DFT results

compound  system  functional  remark  result
amorphous indium-gallium oxide (1:5 In:Ga)  O atom (bonded to 3 Ga; 2.21 Å from the defect) at an O vacancy with two H 3.9 and 4.1 Å away (charge 0; as two H on metals; the missing O was bonded to 3 Ga; the metals nearest to the vacant site are Ga at 2.1 Å, Ga at 2.1 Å, Ga at 2.8 Å, Ga at 2.9 Å and Ga at 2.9 Å)  HSE06 on r²SCAN geometries  such values missed their lab check; a learned potential made the glass; includes a lasting rearrangement of the glass  C_Q(¹⁷O) -3.95 MHz
amorphous In-Ga-Zn oxide (In:Ga:Zn = 3:1:1)  O atom (bonded to 3 In and 1 Ga; 3.33 Å from the defect) at interstitial H (charge +1; as a hydroxyl; nearest metals Zn at 2.4 Å, Zn at 2.4 Å, In at 2.7 Å, In at 2.9 Å and Ga at 3.0 Å)  r2SCAN meta-GGA  such values missed their lab check; a learned potential made the glass  C_Q(¹⁷O) -3.09 MHz; asymmetry parameter of the nuclear quadrupole interaction 0.83
amorphous In-Ga-Zn oxide (In:Ga:Zn = 3:2:1)  O atom (bonded to 3 In at 2.07 to 2.18 Å), defect-free, quenched sample 6  r2SCAN meta-GGA  such values missed their lab check; a learned potential made the glass  C_Q(¹⁷O) 5.20 MHz; asymmetry parameter of the nuclear quadrupole interaction 0.53
amorphous gallium-zinc oxide (1:1 Ga:Zn)  O atom (bonded to 2 Ga and 1 Zn; to 3 Ga without the defect; 1.63 Å from the defect) at an O vacancy (charge +2; the missing O was bonded to 2 Ga and 1 Zn; nearest metals Ga at 2.0 Å, Ga at 2.1 Å, Zn at 2.1 Å, Ga at 2.2 Å and Ga at 3.2 Å)  r2SCAN meta-GGA  such values missed their lab check; a learned potential made the glass; includes a lasting rearrangement of the glass  C_Q(¹⁷O) -4.08 MHz; asymmetry parameter of the nuclear quadrupole interaction 0.18
amorphous indium-zinc oxide (5:1 In:Zn)  O atom (bonded to 4 In; 3.04 Å from the defect) at an O vacancy (charge 0; the missing O was bonded to 3 In; nearest metals In at 1.6 Å, In at 1.9 Å, In at 2.1 Å, In at 3.6 Å and In at 3.6 Å)  r2SCAN meta-GGA  such values missed their lab check; a learned potential made the glass; the sign means little, as η is near 1  C_Q(¹⁷O) -2.29 MHz; asymmetry parameter of the nuclear quadrupole interaction 1
amorphous indium-zinc oxide (2:1 In:Zn)  O atom (bonded to 4 In; 2.95 Å from the defect) at interstitial H (charge -1; as H on metal; nearest metals In at 1.8 Å, In at 1.9 Å, Zn at 2.6 Å, In at 3.2 Å and Zn at 3.5 Å)  HSE06 on r²SCAN geometries  such values missed their lab check; a learned potential made the glass; usually not the lowest form at this charge  C_Q(¹⁷O) 1.53 MHz
amorphous indium gallium zinc oxide with an atomic ratio of In:Ga:Zn = 1:2:1  O atom (bonded to 2 In and 1 Ga; 3.82 Å from the defect) at interstitial H (charge -1; as a hydroxyl; nearest metals In at 2.7 Å, In at 2.9 Å, Ga at 3.1 Å, Ga at 3.2 Å and In at 3.2 Å)  HSE06 on r²SCAN geometries  such values missed their lab check; a learned potential made the glass; metals trap two of the electrons, and in HSE06 such forms are almost never as stable as charge +1; includes a lasting rearrangement of the glass  C_Q(¹⁷O) 3.92 MHz
amorphous gallium-zinc oxide (5:1 Ga:Zn)  O atom (bonded to 3 Ga at 1.80 to 1.93 Å), no defects, quench #7  HSE06 on r²SCAN geometries  such values missed their lab check; a learned potential made the glass  C_Q(¹⁷O) 5.75 MHz
amorphous In-Zn oxide (In:Zn = 1:5)  O atom (bonded to 2 In and 2 Zn; 3.36 Å from the defect) at interstitial H (charge -1; as a hydroxyl; nearest metals Zn at 2.4 Å, Zn at 2.4 Å, Zn at 2.7 Å, Zn at 2.7 Å and Zn at 3.0 Å)  LAK on r²SCAN geometries  such values missed their lab check; a learned potential made the glass; it may ionize in a larger cell; metals trap two of the electrons, and in HSE06 such forms are almost never as stable as charge +1; includes a lasting rearrangement of the glass  C_Q(¹⁷O) 1.50 MHz
amorphous indium-zinc oxide (1:3 In:Zn)  O atom (bonded to 1 In and 3 Zn; 2.97 Å from the defect) at an O vacancy (charge +2; the missing O was bonded to 2 In and 2 Zn; nearest metals Zn at 2.1 Å, Zn at 2.5 Å, In at 2.5 Å, Zn at 2.9 Å and In at 2.9 Å)  HSE06 on r²SCAN geometries  such values missed their lab check; a learned potential made the glass; includes a lasting rearrangement of the glass  C_Q(¹⁷O) -2.00 MHz
amorphous Ga-Zn oxide (Ga:Zn = 1:5)  O atom (bonded to 1 Ga and 3 Zn; 3.31 Å from the defect) at an O vacancy holding one H (charge +1; as H on metal; the missing O was bonded to 1 Ga and 3 Zn; nearest metals Zn at 1.9 Å, Ga at 2.0 Å, Zn at 2.0 Å, Zn at 2.4 Å and Zn at 3.1 Å)  LAK on r²SCAN geometries  such values missed their lab check; a learned potential made the glass; the sign means little, as η is near 1  C_Q(¹⁷O) -3.13 MHz
amorphous indium-gallium oxide (2:1 In:Ga)  O atom (bonded to 3 In and 1 Ga; 3.45 Å from the defect) at an O vacancy (charge +2; the missing O was bonded to 4 In; nearest metals In at 2.1 Å, In at 2.2 Å, In at 2.4 Å, In at 2.7 Å and In at 3.2 Å)  LAK on r²SCAN geometries  such values missed their lab check; a learned potential made the glass; the sign means little, as η is near 1  C_Q(¹⁷O) 1.19 MHz
amorphous In-Ga oxide (In:Ga = 3:1)  O atom (bonded to 3 In; to 4 In without the defect; 2.77 Å from the defect) at an O vacancy holding one H (charge +1; as H on metal; the missing O was bonded to 4 In; nearest metals In at 1.9 Å, In at 2.3 Å, In at 2.6 Å, In at 2.8 Å and In at 3.3 Å)  r2SCAN meta-GGA  such values missed their lab check; a learned potential made the glass  C_Q(¹⁷O) 4.34 MHz; asymmetry parameter of the nuclear quadrupole interaction 0.42
amorphous gallium-zinc oxide (2:1 Ga:Zn)  O atom (bonded to 3 Ga and 1 Zn; 3.05 Å from the defect) at an O vacancy (charge 0; the missing O was bonded to 2 Ga and 1 Zn; nearest metals Ga at 1.4 Å, Ga at 1.5 Å, Zn at 2.1 Å, Zn at 3.1 Å and Ga at 3.1 Å)  LAK on r²SCAN geometries  such values missed their lab check; a learned potential made the glass  C_Q(¹⁷O) -2.88 MHz
amorphous indium gallium zinc oxide with an atomic ratio of In:Ga:Zn = 1:3:2  O atom (bonded to 1 In and 2 Ga; 3.02 Å from the defect) at interstitial H (charge -1; as H on metal; nearest metals Ga at 1.6 Å, Zn at 1.8 Å, Ga at 3.1 Å, In at 3.2 Å and Ga at 3.3 Å)  HSE06 on r²SCAN geometries  such values missed their lab check; a learned potential made the glass; usually not the lowest form at this charge  C_Q(¹⁷O) 4.88 MHz
amorphous indium gallium zinc oxide with an atomic ratio of In:Ga:Zn = 1:3:6  O atom (bonded to 1 Ga and 3 Zn; to 1 Ga and 2 Zn without the defect; 3.98 Å from the defect) at interstitial H (charge +1; as a hydroxyl; nearest metals Zn at 2.3 Å, Zn at 2.4 Å, Zn at 2.5 Å, Zn at 2.6 Å and In at 2.8 Å)  LAK on r²SCAN geometries  such values missed their lab check; a learned potential made the glass; includes a lasting rearrangement of the glass; the sign means little, as η is near 1  C_Q(¹⁷O) 1.68 MHz
amorphous In-Ga-Zn oxide (In:Ga:Zn = 4:1:1)  O atom (bonded to 3 In; 3.22 Å from the defect) at an O vacancy (charge 0; the missing O was bonded to 4 In; nearest metals In at 2.0 Å, In at 2.1 Å, In at 2.5 Å, In at 2.7 Å and Ga at 3.4 Å)  LAK on r²SCAN geometries  such values missed their lab check; a learned potential made the glass  C_Q(¹⁷O) 4.98 MHz
amorphous indium gallium zinc oxide with an atomic ratio of In:Ga:Zn = 2:3:1  O atom (bonded to 1 In and 2 Ga; to 2 In and 2 Ga without the defect; 3.76 Å from the defect) at an O vacancy (charge +2; the missing O was bonded to 1 In and 2 Ga; nearest metals In at 2.0 Å, Ga at 2.3 Å, Ga at 2.5 Å, Ga at 3.5 Å and Ga at 3.7 Å)  r2SCAN meta-GGA  such values missed their lab check; a learned potential made the glass; includes a lasting rearrangement of the glass  C_Q(¹⁷O) 4.28 MHz; asymmetry parameter of the nuclear quadrupole interaction 0.49
amorphous indium-zinc oxide (1:2 In:Zn)  O atom (bonded to 1 In and 3 Zn; 2.84 Å from the defect) at interstitial H (charge -1; as a hydroxyl; nearest metals Zn at 2.3 Å, In at 2.4 Å, Zn at 2.5 Å, Zn at 2.6 Å and In at 3.1 Å)  r2SCAN meta-GGA  such values missed their lab check; a learned potential made the glass; it may ionize in a larger cell; metals trap two of the electrons, and in HSE06 such forms are almost never as stable as charge +1; includes a lasting rearrangement of the glass; the sign means little, as η is near 1  C_Q(¹⁷O) 1.43 MHz; asymmetry parameter of the nuclear quadrupole interaction 0.99
amorphous indium-zinc oxide (1:1 In:Zn)  O atom (neighbours Zn at 1.94 Å (which has 4 O), Zn at 2.04 Å (4 O), In at 2.17 Å (6 O), In at 2.45 Å (4 O); 3.85 Å from the defect) at an O vacancy (charge 0; the missing O was bonded to 1 In and 2 Zn; nearest metals Zn at 1.7 Å, In at 1.8 Å, Zn at 2.3 Å, Zn at 3.4 Å and Zn at 3.5 Å)  LAK on r²SCAN geometries  such values missed their lab check; a learned potential made the glass; the structure isn't a minimum in HSE06  C_Q(¹⁷O) -2.21 MHz; asymmetry parameter of the nuclear quadrupole interaction 0.49
amorphous indium-gallium oxide (1:1 In:Ga)  O atom (bonded to 3 Ga at 1.84 to 1.94 Å), no defects, quench #8  HSE06 on r²SCAN geometries  such values missed their lab check; a learned potential made the glass  C_Q(¹⁷O) 4.92 MHz
amorphous indium gallium zinc oxide with an atomic ratio of In:Ga:Zn = 2:1:3  O atom (bonded to 1 In and 2 Zn; 3.20 Å from the defect) at an O vacancy holding one H (charge -1; as H on metal; the missing O was bonded to 1 Ga and 3 Zn; nearest metals Ga at 1.8 Å, Zn at 1.9 Å, Zn at 2.5 Å, Zn at 2.9 Å and Zn at 3.3 Å)  HSE06 on r²SCAN geometries  such values missed their lab check; a learned potential made the glass; it may ionize in a larger cell; metals trap two of the electrons, and in HSE06 such forms are almost never as stable as charge +1  C_Q(¹⁷O) 5.61 MHz
amorphous gallium-zinc oxide (1:2 Ga:Zn)  O atom (bonded to 2 Ga and 1 Zn at 1.81 to 2.08 Å), no defects, quench #7  HSE06 on r²SCAN geometries  such values missed their lab check; a learned potential made the glass; the sign means little, as η is near 1  C_Q(¹⁷O) -5.05 MHz
low-density a-InGaZnO$_{4}$ (ρ = 5.24 g/cm³)  O atom (bonded to 2 In and 1 Zn; 3.98 Å from the defect) at interstitial H (charge +1; as a hydroxyl; nearest metals Zn at 2.4 Å, Zn at 2.4 Å, Zn at 2.7 Å, In at 2.8 Å and Ga at 2.9 Å)  HSE06 on r²SCAN geometries  such values missed their lab check; a learned potential made the glass; includes a lasting rearrangement of the glass  C_Q(¹⁷O) 5.41 MHz